{"formula": "ε-CoSi", "case": "face: (1 0 0), rich: Si", "xc": "r2SCAN meta-GGA", "(100) surface energy γ for the lowest-energy termination at the silicon-rich limit [J/m²]": 2.03, "WF of the (100) termination with the lowest surface energy at the Si-rich chemical potential limit [eV]": 4.70}